DFT results

According to r2SCAN+rVV10, a loss peak (mostly the antisymmetric deformation of CH3 bonded to Si) in the infrared difference spectrum (after less before, reacting groups only, field normal to the surface, 20 cm-1 line width) of the step O-SiMe3* + WF6 → O-WF5* + SiMe3F (earlier: SiMe3(NMe2) binds at O-H and loses NMe2 as HNMe2) on α-cristobalite SiO2(101) with a single-silanol density of 4.9 nm⁻² (cell area 1.6 nm²) (remark: not checked against measurements; the product may have lower forms) has an IR band strength lost per cell, taken as that of one line with the same peak amplitude of 7.5 km/mol.

According to r2SCAN+rVV10, a loss peak (mostly the Si-H stretch of SiH bonded to Ge and two Si) in the infrared difference spectrum (after less before, reacting groups only, field normal to the surface, 20 cm-1 line width) of the step B2H6(g) → BH3* + BH3(g) (at two bonded surface atoms (bare Ge and bare Ge)) on Si(110) slab with H atoms on the remaining surface sites (cell area 1.3 nm²) (remark: not checked against measurements; the product may have lower forms) has an IR band strength lost per cell, taken as that of one line with the same peak amplitude of 10 km/mol.

At the r2SCAN+rVV10 level, a loss peak (mostly the antisymmetric deformation of CH3 bonded to N) in the infrared difference spectrum (after less before, reacting groups only, field normal to the surface, 20 cm-1 line width) of the step NMe2* + H* → HNMe2 (earlier: HNMe2 dissociates at a bond to H) on bare Ir(111) surface (cell area 1.0 nm²) (remark: not checked against measurements; the product may have lower forms) shows an IR band strength lost per cell, taken as that of one line with the same peak amplitude of 3.8 km/mol.

According to r2SCAN+rVV10, a loss peak (mostly the N-H stretch of weakly hydrogen-bonded NH bonded to three Al) in the infrared difference spectrum (after less before, reacting groups only, field normal to the surface, 20 cm-1 line width) of the step O-H* + MoO2Cl2 → O-MoO2Cl* + HCl on AlN(10-10), with one OH on each top Al and one H on each top N (0.9 nm² cell) (remark: not checked against measurements; the product may have lower forms) has an IR band strength lost per cell, taken as that of one line with the same peak amplitude of 8.9 km/mol.

At the r2SCAN+rVV10 level, a loss peak (mostly the C-H stretch of CH3 bonded to two Rh; the higher in wavenumber of 2 such) in the infrared difference spectrum (after less before, reacting groups only, field normal to the surface, 20 cm-1 line width) of the step Me* + H* → CH4 (earlier: CH4 dissociates at a bond to H) on bare Rh(111) (1.0 nm² cell) (remark: not checked against measurements; the product may have lower forms) shows an IR band strength lost per cell, taken as that of one line with the same peak amplitude of 1.2 km/mol.

According to r2SCAN+rVV10, a loss peak (mostly the O-H stretch of hydrogen-bonded OH bonded to two Hf) in the infrared difference spectrum (after less before, reacting groups only, field normal to the surface, 20 cm-1 line width) of the step O-H* + MoO2Cl2 → O-MoO2Cl* + HCl on hydroxylated monoclinic HfO2(001), with 7.6 bridging OH per nm² (1.1 nm² cell) (remark: not checked against measurements; the product may have lower forms) has an IR band strength lost per cell, taken as that of one line with the same peak amplitude of 11 km/mol.

According to r2SCAN+rVV10, a loss peak (mostly the scissor of NH2 bonded to Si) in the infrared difference spectrum (after less before, reacting groups only, field normal to the surface, 20 cm-1 line width) of the step N-H* + HfCl4 → N-HfCl3* + HCl on β-Si3N4(10-10) with 4.5 NH2/nm² and 4.5 NH/nm² (cell area 1.3 nm²) (remark: not checked against measurements; the product may have lower forms) has an IR band strength lost per cell, taken as that of one line with the same peak amplitude of 81 km/mol.

At the r2SCAN+rVV10 level, a loss peak (mostly the O-H stretch of OH bonded to Al) in the infrared difference spectrum (after less before, reacting groups only, field normal to the surface, 20 cm-1 line width) of the step O-H* + HfCl4 → O-HfCl3* + HCl on OH-terminated α-Al2O3(1-102) with 4.1 terminal OH nm⁻² and 4.1 bridging OH nm⁻² (cell area 1.2 nm²) (remark: not checked against measurements; the product may have lower forms) shows an IR band strength lost per cell, taken as that of one line with the same peak amplitude of 59 km/mol.